Simulation summary

When an AuIn₂/diamond(110) Schottky junction is calculated with r²SCAN with HSE06 band edges (remark: this method failed its lab check), the n-type Schottky barrier height is 3.93 eV and the p-type Schottky barrier height is 1.37 eV. When the B2 TiTc(111)/rhombohedral YOF(0001) interface is calculated with r²SCAN+rVV10 with HSE06 band edges (remark: this method failed a lab check: a barrier's change between two metals on one substrate), the n-type Schottky barrier height is 2.54 eV and the p-type Schottky barrier height is 4.12 eV. We ran r²SCAN with hybrid band edges on amorphous Dy₀.₉Al₀.₁O₁.₅ on GaN (remark: a learned potential made the glass; this method failed a lab check: barrier for electrons; 4f levels left out) and found that its conduction-band offset (Dy₀.₉Al₀.₁O₁.₅ minus GaN) is 1.341 eV. We ran r²SCAN+rVV10 with HSE06 band edges on the hexagonal NbAu₂(11-20)/tetragonal BaHfN₂(001) interface (remark: this method failed a lab check: a barrier's change between two metals on one substrate) and found that its n-type Schottky barrier height is 0.46 eV and its p-type Schottky barrier height is 1.68 eV. We ran r²SCAN with HSE06 band edges on a NiGe/AlGaSb₂(110) Schottky junction (remark: this method failed a lab check: a barrier's change between two contacts on one III–V crystal; this method failed a lab check: a barrier's change between two nitrides or other such compounds on Si or Ge) and found that its n-type Schottky barrier height is 0.31 eV and its p-type Schottky barrier height is 0.54 eV. When a NbIr₃/4H-SiC(0001) Schottky junction is calculated with r²SCAN with HSE06 band edges (remark: this method failed its lab check), the n-type Schottky barrier height is 1.79 eV and the p-type Schottky barrier height is 1.35 eV. When Pb(001) on C(110) (diamond structure) is calculated with r²SCAN+rVV10 with HSE06 band edges, the n-type Schottky barrier height is 3.97 eV. When a Sc₅Si₃/Si(111) Schottky junction, with segregated Ir is calculated with r²SCAN with HSE06 band edges (remark: this method failed its lab check), the n-type Schottky barrier height is 0.09 eV and the p-type Schottky barrier height is 1.03 eV. We ran r²SCAN+rVV10 with HSE06 band edges on the rhombohedral Bi₃Se₄(0001)/cubic HfO₂(111) interface (remark: this method failed a lab check: a barrier's change between two metals on one substrate) and found that its n-type Schottky barrier height is 1.98 eV and its p-type Schottky barrier height is 3.45 eV. When the tetragonal Ba₂Nb₅O₉(001)/hexagonal Al₅C₃N(0001) interface is calculated with r²SCAN+rVV10 with HSE06 band edges (remark: this method failed a lab check: a barrier's change between two metals on one substrate), the n-type Schottky barrier height is 1.16 eV and the p-type Schottky barrier height is 1.14 eV. When a Be/AlP(001) Schottky junction is calculated with r²SCAN with HSE06 band edges (remark: this method failed a lab check: a barrier's change between two contacts on one III–V crystal; this method failed a lab check: a barrier's change between two nitrides or other such compounds on Si or Ge), the n-type Schottky barrier height is 0.43 eV and the p-type Schottky barrier height is 1.83 eV. We ran r²SCAN+rVV10 with HSE06 band edges on the bcc Mo(110)/monoclinic Li₃TaO₄(001) interface (remark: this method failed a lab check: a barrier's change between two metals on one substrate) and found that its n-type Schottky barrier height is 1.72 eV and its p-type Schottky barrier height is 4.44 eV. When the cubic CoSi₂(111)/cubic MgSe(100) interface is calculated with r²SCAN+rVV10 with HSE06 band edges (remark: this method failed a lab check: a barrier's change between two metals on one substrate), the n-type Schottky barrier height is 0.97 eV and the p-type Schottky barrier height is 1.57 eV. When a Zr/Ga₂AsP(001) Schottky junction is calculated with r²SCAN with HSE06 band edges (remark: this method failed a lab check: a barrier's change between two contacts on one III–V crystal; this method failed a lab check: a barrier's change between two nitrides or other such compounds on Si or Ge), the n-type Schottky barrier height is 0.66 eV and the p-type Schottky barrier height is 1.14 eV. We ran r²SCAN+rVV10 with HSE06 band edges on P-6m2 WC(10-10) on Fm-3m LaP(100) (remark: this method failed a lab check: a barrier's change between two metals on one substrate) and found that its n-type Schottky barrier height is -0.45 eV and its p-type Schottky barrier height is 0.52 eV. We ran r²SCAN+rVV10 with HSE06 band edges on monolayer Sb2Te3 on Pd(110) (remark: the sheet didn't stay whole; this method failed a lab check: a barrier's change between two contacts, against spectra) and found that its n-type Schottky barrier height is 0.206 eV and its p-type Schottky barrier height is 0.528 eV.